DFT results

TaW5 (space group Cmmm, no. 65) (-3.6% uniaxial strain along [001]) was studied in DFT-HSE06, where its V/N equals 16 A^3/atom. Ta4GaSiN2 (space group P-6m2) was studied in DFT (LDA) (remark: doubtful: it includes the strain energy of another functional's geometry), where its formation energy per atom equals -0.8 eV/atom. Au4K2Rb2S3Se (space group Imm2, no. 44) was studied in TASK, where its directional harmonic mean hole mass ⟨1/mh*⟩⁻¹ equals 1.052 m_0. As2Ba2Sr (space group P-3m1, no. 164) was studied in DFT-r2SCAN, where its B0 equals 33 GPa. Within PBEsol+DMFT, VNb2CN2 (space group I4/mmm) is found to have a maximum PM-phase persistent d-shell moment of 0.405 Bohr magnetons, an instantaneous d-shell moment (maximum over sites) of 1.820 Bohr magnetons and a quasiparticle mass enhancement factor m*/mb of 1.339. Within DFT-PBEsol, Ga4PAs2Sb (space group P-4m2) is found to have a directional harmonic mean hole mass ⟨1/mh*⟩⁻¹ of 0.066 m_0, a Hill shear modulus of 40.92 GPa, a VRH-averaged elastic modulus E of 102.1 GPa, a C11 of 130.3 GPa and a C12 of 24.22 GPa. L12 Ni3Co (space group Pm-3m) was studied in DFT-r2SCAN, where its density equals 9.194 g/cc, its mean nearest-neighbour (NN) spacing equals 2.467 Å, its a-axis length equals 3.488 Å and its mean distance between the cobalt site and the 12 closest atoms equals 2.467 Å. Within vdW-DF-cx, TaS2 (space group R-3m) is found to have a calculated electronic band gap of 0.0 eV. B19 IrW (-1.5% biaxial strain in the (010) plane) was studied in DFT-r2SCAN (remark: without LO-TO splitting), where its highest Γ-point phonon frequency equals 201 cm^-1. Within PET-OMat-S (machine-learned potential), AlCo2Si2 (space group P-3m1, no. 164) (+3% biaxial strain in the (0001) plane, other dimensions held) (remark: without LO-TO splitting) is found to have a highest Γ-point phonon frequency of 407 cm^-1. Al4As4InSb (space group R3m, no. 160) was studied in HSEsol+SOC, where its V/N equals 25 A^3/atom. TaW3Si8 (space group Pmmm) was studied in HSE12s, where its V/N equals 14 A^3/atom. Within DFT-HSE06, CrB-type GeY is found to have an electronic DOS in a window of about ±0.2 eV centered on the Fermi energy of 0.390 states/eV per atom and a mean Fermi velocity ⟨vF⟩ of 5.779 10⁵ m/s. Au3BMg (space group Pm-3m, no. 221) was studied in MACE-MPA-0 (machine-learned potential), where its B0 equals 106 GPa. AlCoCuW (space group P4mm, no. 99) was studied in DFT-r2SCAN, where its electronic DOS in a window of about ±0.2 eV centered on the Fermi energy equals 0.495 states/eV per atom, its mean Fermi velocity ⟨vF⟩ equals 3.996 10⁵ m/s, its intraband plasma frequency ωp (isotropic average) equals 4.341 eV and its ⟨ρλ⟩ (orientational average) equals 11.91 10⁻¹⁶ Ω m². Pt2Ag3Au3 (space group Fmmm) was studied in PET-OMAD-S (machine-learned potential), where its formation energy per atom equals 0.0 eV/atom. Within DFT-r2SCAN, Bi2FO4Sc (space group C2/m, no. 12) (remark: without LO-TO splitting) is found to have a highest Γ-point phonon frequency of 541 cm^-1. arsenopyrite-type RuSbTe (space group P2_1/c, no. 14) was studied in DFT-PBEsol, where its formation energy per atom equals -0.3 eV/atom. Within DFT-PBEsol, AlN2Sc (space group P-4m2, no. 115) (remark: without LO-TO splitting) is found to have a highest Γ-point phonon frequency of 653 cm^-1. Within DFT-PBEsol, BCaPt3 (space group P4mm, no. 99) is found to have a C33 of 240.4 GPa, a C44 of 13.70 GPa and a Poisson's ratio νH in the Hill approximation of 0.404. Pt2InF8 (space group C2/m) (+3% biaxial strain in the (010) plane) was studied in DFT-PBEsol, where its V/N equals 16 A^3/atom. Cu2SSc2Te3 (space group C2, no. 5) (+1.5% biaxial strain in the (100) plane) was studied in DFT-HSE06, where its calculated electronic band gap equals 0.5 eV. Within PET-OMAD-S (machine-learned potential), GaP (space group P42/mnm) is found to have a Hill shear modulus of 34.80 GPa, a VRH-averaged elastic modulus E of 90.17 GPa, a C11 of 107.7 GPa, a C12 of 55.64 GPa, a C13 of 46.44 GPa and a C33 of 154.0 GPa. In experiments on GaP (F-43m), the Young's modulus is 140 GPa. In experiments on GaP (zincblende, F-43m), the shear modulus is 58 GPa (isotropic polycrystal average). AuNiPdSn (space group I-4m2, no. 119) was studied in DFT-PBEsol, where its ⟨ρλ⟩ (orientational average) equals 8.149 10⁻¹⁶ Ω m², its resistivity–mean free path product in the basal plane equals 8.393 10⁻¹⁶ Ω m², its out-of-plane (c-axis) ρλ product equals 7.701 10⁻¹⁶ Ω m², its Poisson's ratio νH in the Hill approximation equals 0.437, its speed of sound (longitudinal, polycrystalline) equals 3.918 km s⁻¹ and its shear sound speed (polycrystalline) equals 1.309 km s⁻¹.